First-principles data

compound; space group; theory; remark; energy of mixing from Tl3AsS3 and Tl3AsSe3 in the R3m structure [meV/atom]
Tl3AsSeS2; Cm; DFT-PBE; doubtful: the cell and its end members may not have kept one structure; 0.454